Calculated properties

## In₆N₂P₃Sb (space group Pm)
HSE06 results
density of states within about 0.4 eV of the Fermi energy: 0.069 states/eV per atom

## Nb₂O₈TiV (space group Imm2), N dopant on an O site (site 1 of 4), 1 out of 24
PBEsol results
density of states within about 0.4 eV of the Fermi energy: 0.443 states/eV per atom
spin polarisation near the Fermi level: 54.30 %
total spin moment ms of the cell: 7.781 μ_B
maximum local spin moment: 1.536 μ_B

## Pd6BiO8 (space group Fm-3m)
r2SCAN results
density of states within about 0.4 eV of the Fermi energy: 0.195 states/eV per atom

## MoSe₃TaTe (space group Cm)
LDA results
density of states within about 0.4 eV of the Fermi energy: 0.376 states/eV per atom

## Cr₆HfP₄ (space group P6̄m2), Sb dopant on a P site (6-fold site), 1 out of 12
PBEsol results
remark: doubtful
density of states within about 0.4 eV of the Fermi energy: 0.911 states/eV per atom
spin polarisation near the Fermi level: 3.28 %
total spin moment ms of the cell: 0.564 μ_B
maximum local spin moment: 1.073 μ_B

## ScHf3N4 (space group Pm-3m), neutral Hf vacancy, 32-atom cell
LDA results
density of states within about 0.4 eV of the Fermi energy: 0.232 states/eV per atom

## AlMg₄Sn (space group P4/mmm), Zn dopant on an Al site, 1 out of 4
vdW-DF-C09 results
density of states within about 0.4 eV of the Fermi energy: 0.340 states/eV per atom

## Ca₂GaP₃Pt₇ (space group I4̄m2)
r²SCAN-L results
density of states within about 0.4 eV of the Fermi energy: 0.342 states/eV per atom

## IrRh₂Ti₃ (space group P4/mmm), vanadium dopant on a Ti site (next to 8 Rh and 4 Ti), 1 out of 12
HISS results
density of states within about 0.4 eV of the Fermi energy: 0.462 states/eV per atom
spin polarisation near the Fermi level: 15.99 %
maximum local spin moment: 2.247 μ_B

## Ga₂IrLa₅ (space group Pbam), neutral La monovacancy (next to 1 Ir), calculated in a cell of 32 atoms
r2SCAN results
density of states within about 0.4 eV of the Fermi energy: 0.942 states/eV per atom

## AlPt₅Zn₂ (space group Pbam)
PBEsol results
density of states within about 0.4 eV of the Fermi energy: 0.380 states/eV per atom
Voigt–Reuss–Hill shear modulus: 68.79 GPa
isotropic Young's modulus in the Voigt–Reuss–Hill (VRH) scheme: 187.0 GPa
ν (Hill average): 0.359
longitudinal sound velocity vl (polycrystalline): 4.368 km/s
transverse elastic wave velocity in the polycrystal: 2.046 km/s

## Mo₂NbW₅ (space group I4/mmm), neutral Mo-on-Nb antisite, calculated in a cell of 32 atoms
HSE06 results
density of states within about 0.4 eV of the Fermi energy: 0.342 states/eV per atom